monoanion [Te(C4H3O6)(OH)4]⁻ in water solution, octahedral, singlet, ligand bound by 2 alcohol O, protonated at carboxyl O; ligand, in any protonation state: L-tartrate by ωB97M-V/SMD//B3LYP-D4 with no outer waters => intrinsic atomic orbital (IAO) charge of the Te atom 2.77 e, summed intrinsic-atomic-orbital charge over the L-tartrate ligand -1.94 e, mean IAO fragment charge per hydroxido ligand -0.46 e, partial charge on the most positive H atom from intrinsic atomic orbital analysis 0.425 e